* AgPN2 [I-4m2, no. 119]: r2SCAN+rVV10 net spin moment 0.00 μB per atom
* LiCd13Ti6Cl38 (lithium cadmium titanium chloride) [P1, no. 1]: r2SCAN+U+rVV10 (remark: the magnetic order is undecided) net spin moment 0.07 μB per atom
* BaCuS2 (barium copper sulfide) [P2_1/c, no. 14]: r2SCAN net spin moment 0.00 μB per atom
* intermetallic Ac4Pd5Bi [R-3m, no. 166]: PBE net spin moment 0.00 μB per atom
* Rb2ScTiCl6 (rubidium scandium titanium chloride) [P-3m1, no. 164]: r2SCAN+U net spin moment 0.00 μB per atom
* NaMnVO4 (sodium manganese vanadium oxide) [R-3, no. 148]: r2SCAN+U net spin moment 0.00 μB per atom
* Gd2Pd2O5 (gadolinium palladium oxide) [P4_2/m, no. 84]: r2SCAN net spin moment 0.00 μB per atom
* B2 NaF: r2SCAN+D3 net spin moment 0.00 μB per atom
* Se2IBr2Cl [R3, no. 146]: r2SCAN+D4 net spin moment 0.00 μB per atom
* CaBiF6 [P42/m]: PBEsol net spin moment 0.00 μB per atom
* PrPd3O4 (praseodymium palladium oxide) [Pm-3n, no. 223]: PBE (remark: 4f moments left out) net spin moment 0.00 μB per atom
* orthorhombic BaCO3 [Pnma, no. 62]: r2SCAN+rVV10 net spin moment 0.00 μB per atom